According to PBEsol, Ta₂Ru₃IrAl₂ (space group P4mm) (remark: without LO-TO splitting) has a top optical phonon of 358 cm⁻¹. According to HSE06, a CoCu₂Al₄(100) slab (space group C2/m) (12.5 Å thick) has a calculated band gap of 0.0 eV. According to mBEEF, the (110) surface of Ba2Se3 (space group I41md) (12.8 Å film) has an electron affinity of 3.4 eV. According to SCAN+rVV10, a neutral rhodium monovacancy in Ca₂Rh₆B (space group Fm3̄m) (36 atoms/cell) has a density of states within about 0.4 eV of the Fermi level of 0.758 states/eV per atom. According to PET-OMat-S (machine-learned potential), TiNb₅Ni₆ (space group Immm) has an energy of formation of -0.2 eV per atom. According to PET-OMat-S (machine-learned potential), ordered Sc₂Mg₀.₅Cd₀.₅S₄ (space group F4̄3m) has an energy of formation of -1.7 eV per atom. At the r2SCAN level, a LaCuO₃(010) slab (space group Ama2) (6.3 Å thick) shows an electron affinity of 4.0 eV. According to HSE06, a MnCo(100) slab (space group Pmma) (7.8 Å thick) has a work function of 5.0 eV. According to LDA, a slab model of the (100) surface of ScHfSn (~8 Å thick ({110} of the parent tetragonal lattice), outermost Sc replaced by Zr) has a calculated band gap of 0.0 eV. According to r2SCAN, MoNiB2 (space group Pnma) has a lattice constant a of 5.286 Å, a lattice constant b of 3.109 Å and a lattice constant c of 8.983 Å. According to EV93, a copper-on-palladium substitution (11-fold site) in Pd₂P (space group P31m) (1 out of 18) has a density of states within about 0.4 eV of the Fermi level of 0.510 states/eV per atom. According to PBEsol+DMFT, a monoclinic FeAsO₄(001) slab (space group P2₁/c) (11.0 Å thick) (remark: not the ground state) has a calculated band gap of 0.7 eV. According to LDA, a ZrO₂(010) slab (space group C2/m) (16.3 Å thick) has an ionization potential of 6.8 eV. At the HSE06 level, a lead-on-tellurium substitution (site 4 of 5) in In₇Te₁₀ (space group R32) (1 out of 20) shows a calculated widest gap near the Fermi level of 1.442 eV and a calculated gap between filled and empty levels of 1.442 eV. At the HSE06 level, an In₂MnZr₂Se₆(010) slab (space group C2/m) (11.3 Å thick) shows a calculated band gap of 1.1 eV. According to PBEsol, a neutral lanthanum-on-gallium antisite in LaGa₃ (space group P6₃/mmc) (24 atoms/cell) has a density of states within about 0.4 eV of the Fermi level of 0.410 states/eV per atom.